According to r2SCAN, AlAgBa2 (space group P21/m) has an avg. Bader charge (Ba) of 1.07 e, an avg. Bader charge (Ag) of -1.54 e and an avg. Bader charge (Al) of -0.61 e.